Computed values

Formula  Symmetry  Case  experimental value  Functional  Result
BaFe2(P2O7)2  P-1  -  -  r2SCAN+U  shear modulus 45 GPa; Young's modulus 106 GPa
Mg4Pd3  R-3, no. 148  -  -  derived from r2SCAN and from the RPA on formation and cohesion (on r2SCAN's orbitals)  disagreement between the RPA's formation energy and the functional's 0.003 eV per atom
Al3CrO6  R3  -  -  r2SCAN  volume 8.8 Å³/atom
monoclinic As2Te3  -  -  formation enthalpy = -9 kcal/mol, or -0.078 eV/atom (298 K)  r2SCAN+D4  energy of formation 0.00 eV/atom
A15 Mo3Ir  -  -  -  LDA  net moment 0.00 μB/atom
chalcopyrite MgSiP2  I-42d  type: NaFeO2  -  the relaxation of a second structure type (LDA)  change of volume to the α-NaFeO2-type form -20.8 %; calculated change of the functional's gap to the α-NaFeO2-type form -1.12 eV
SrYScTe4  P2/m, no. 10  -  -  AFQMC on the volume (with the RPA's size correction and r2SCAN's curve)  bulk modulus by AFQMC 35.1 GPa; volume by AFQMC 34.12 Å³ per atom
CuCd2GaTe4  I-4  -  -  r2SCAN  energy of formation -0.44 eV/atom
chalcopyrite CdGeP2  -  -  band gap = 1.72 eV (chalcopyrite, 298 K, direct)  HSE06  calculated band gap 1.67 eV
PdCrTiO6  P42nm, no. 102  -  -  HSE06  calculated least direct gap 1.95 eV; calculated band gap with spin-orbit coupling 1.94 eV
Y3Zr2N4  C2/m  (31-2) surface  -  r2SCAN  work function 2.71 eV
Mg2Si2AsP3  C2, no. 5  -  -  AFQMC on the volume (with the RPA's size correction)  bulk modulus by AFQMC 77.6 GPa; volume by AFQMC 21.30 Å³ per atom; correction by AFQMC to the volume -0.7 %
Fe3Co4Ge  P4/mmm, no. 123  -  -  PBEsol+DMFT at 600 K with a fixed double counting, paramagnetic  paramagnet's gap by DMFT 0.0 eV; largest instantaneous local moment along one axis by DMFT 2.76 μB; paramagnet's largest lasting local moment along one axis by DMFT 2.54 μB
Ca5(BO3)3F  Cm, no. 8  wavelength: 589  -  HSE06 with independent particles  absorption coefficient at 589 nm on HSE06's bands 0 per μm; electronic permittivity by independent particles on HSE06's bands 2.63; Abbe number on HSE06's bands 66.3
Ni3FeS4  C2/m, no. 12  -  -  r2SCAN  largest atomic moment 3.22 μB; magnetisation 0.20 T; lead of parallel spins over the best other order -122 meV per magnetic atom
HfNi2Al5  I4/mmm  -  -  r2SCAN  calculated band gap 0.00 eV